First-principles data

r2SCAN meta-GGA predicts that MgTa4Ir5 [P4/mmm] has an average interband dielectric loss factor ε″ over the 800–2500 nm band of 16.

r2SCAN meta-GGA gives La3RhPd2 [Cmmm] an average interband dielectric loss factor ε″ over the 800–2500 nm band of 13.

r2SCAN meta-GGA predicts that Ta5Al3 [Cmmm] has an average interband dielectric loss factor ε″ over the 800–2500 nm band of 40.

r2SCAN meta-GGA predicts that MgAg5Al2 [I4/mmm] has an average interband dielectric loss factor ε″ over the 800–2500 nm band of 11.

r2SCAN meta-GGA predicts that Pd6CuSn2 [P42/mnm] has an average interband dielectric loss factor ε″ over the 800–2500 nm band of 39.

r2SCAN meta-GGA predicts that Y2Ni2Pd [Immm] has an average interband dielectric loss factor ε″ over the 800–2500 nm band of 33.

r2SCAN meta-GGA gives Ti6OS2 [C2/m] an average interband dielectric loss factor ε″ over the 800–2500 nm band of 50.

r2SCAN meta-GGA gives ScPd4Ga [C2/m] an average interband dielectric loss factor ε″ over the 800–2500 nm band of 33.

r2SCAN meta-GGA gives Ca3Pt2Sn4 [C2/m] an average interband dielectric loss factor ε″ over the 800–2500 nm band of 31.

r2SCAN meta-GGA predicts that MgRh2P [Cmcm] has an average interband dielectric loss factor ε″ over the 800–2500 nm band of 27.

r2SCAN meta-GGA predicts that TaMo2Cr [P4mm] has an average interband dielectric loss factor ε″ over the 800–2500 nm band of 44.

r2SCAN meta-GGA predicts that Pd4Pt3 [C2/m] has an average interband dielectric loss factor ε″ over the 800–2500 nm band of 70.

r2SCAN meta-GGA gives Ca2RhGe2 [P4/mbm] an average interband dielectric loss factor ε″ over the 800–2500 nm band of 17.

r2SCAN meta-GGA gives Ta4NiAs [I422] an average interband dielectric loss factor ε″ over the 800–2500 nm band of 39.

r2SCAN meta-GGA predicts that Sc2WRu3 [Cmmm] has an average interband dielectric loss factor ε″ over the 800–2500 nm band of 30.

r2SCAN meta-GGA predicts that Sr2RhIrSn4 [Amm2] has an average interband dielectric loss factor ε″ over the 800–2500 nm band of 23.

r2SCAN+rVV10 gives AuSbSe [Cm] an average interband dielectric loss factor ε″ over the 800–2500 nm band of 21.

r2SCAN meta-GGA gives YNiGaAl3 [Cmcm] an average interband dielectric loss factor ε″ over the 800–2500 nm band of 37.

r2SCAN meta-GGA gives Cu2BSe3 [Cmc21] an average interband dielectric loss factor ε″ over the 800–2500 nm band of 13.

r2SCAN meta-GGA predicts that MgTi2In3 [P4/mmm] has an average interband dielectric loss factor ε″ over the 800–2500 nm band of 39.

r2SCAN meta-GGA gives TiWB3 [Cmcm] an average interband dielectric loss factor ε″ over the 800–2500 nm band of 43.

r2SCAN meta-GGA predicts that LaScMgGe2 [I-4m2] has an average interband dielectric loss factor ε″ over the 800–2500 nm band of 27.

r2SCAN meta-GGA gives Pt6AuZn5 [Immm] an average interband dielectric loss factor ε″ over the 800–2500 nm band of 26.

r2SCAN meta-GGA gives CaY2MgO [P4/mmm] an average interband dielectric loss factor ε″ over the 800–2500 nm band of 22.

r2SCAN meta-GGA gives LaNi5In7 [Imm2] an average interband dielectric loss factor ε″ over the 800–2500 nm band of 42.

r2SCAN meta-GGA predicts that SrIr4Si3 [P4/mmm] has an average interband dielectric loss factor ε″ over the 800–2500 nm band of 30.

r2SCAN meta-GGA predicts that MgSi [Pnma] has an average interband dielectric loss factor ε″ over the 800–2500 nm band of 15.

r2SCAN meta-GGA gives Sc3VRu4 [P4/mmm] an average interband dielectric loss factor ε″ over the 800–2500 nm band of 29.

r2SCAN meta-GGA gives ZrTi3As4 [P3m1] an average interband dielectric loss factor ε″ over the 800–2500 nm band of 37.

r2SCAN+rVV10 gives PdSn4Se3 [Pm] an average interband dielectric loss factor ε″ over the 800–2500 nm band of 14.

r2SCAN meta-GGA gives YFe2Si2B [P4/mmm] an average interband dielectric loss factor ε″ over the 800–2500 nm band of 26.

r2SCAN meta-GGA gives Hf6ZnAl [P4/mmm] an average interband dielectric loss factor ε″ over the 800–2500 nm band of 50.